MnPS₃ (manganese phosphorus trisulfide) in No. 12, uniaxially strained by +2.25% along [010] / DFT (LDA) / magnetization M 0.00 μB/atom
EuNi2Ge2 in I4/mmm, -1% uniaxial strain along [110] / DFT (PBE) / magnetization M 1.38 μB/atom